| compound | symmetry | case | theory | cleavage energy E_cl [J m⁻²] |
|---|---|---|---|---|
| VSnS3Se | Cm, No. 8 | two-dimensional (2D) nanosheet, 2L | PBE+D3(BJ) | 0.41 |